First-principles data

Q: What does r²SCAN give for Lu2Ni3B6 (Cmmm)?
A: The mean Bader basin volume (Lu) is 12.2 Å³, the mean Bader basin volume (Ni) is 11.1 Å³ and the mean Bader basin volume (B) is 8.8 Å³.

Task: estimate the r²SCAN result for PZT 50/50 (R3m).
Answer: electron mass (in the ab plane) 1.8 m_e and electron mass (along c) 1.6 m_e